Calculated properties

With r2SCAN meta-GGA, we obtain for WTa in Cmmm, no. 65 a bulk modulus B of 255 GPa.

With DFT (PBE), we obtain for Ga5InP3As3 in P3m1, no. 156 an orientationally averaged effective hole mass (harmonic average) of 0.096 m_e, a shear modulus (VRH average) of 41.48 GPa, a Young's modulus (Voigt–Reuss–Hill average) of 102.7 GPa, a C11 of 126.5 GPa and a C12 of 37.56 GPa.

Calculations on Ti4S3Se5 in P3m1, no. 156 with rev-vdW-DF2 yield a mass per unit volume of 4.611 g/cm³, a mean NN distance of 2.485 Å, an a-axis lattice constant of 3.464 Å, a lattice parameter c of 23.65 Å and a mean Ti-site bond distance (CN = 6) of 2.505 Å.

With DFT (PBEsol), we obtain for BaHfIr6Si4 in P6/mmm an atomic volume of 16.2 A^3/atom.

With PET-OMat-S (machine-learned potential), we obtain for tantalum phosphide in P-6m2, no. 187 (+1.2% biaxial strain in the (0001) plane) an atomic volume of 16.2 A^3/atom.

With DFT (PBE), we obtain for Nb2Ta2CN3 in P-6m2, no. 187 (+1.6% biaxial strain in the (0001) plane) a computed electronic band gap of 0.00 eV.

With DFT (PBEsol), we obtain for NbTaO5 in P2/m, no. 10 a computed electronic band gap of 1.81 eV.

Calculations on Ag2Ba2CTe in P-6m2, no. 187 with DFT (PBEsol) yield a formation energy from the elements of 0.01 eV atom⁻¹.